DFT results

Calculations on CoZnSr$_3$O$_6$(110) surface (C2/c) (Sr-terminated, with O beneath, from the bulk band edges) with DFT-HSE06 yield an E$_{vac}$ − E$_{VBM}$ of 5.00 eV.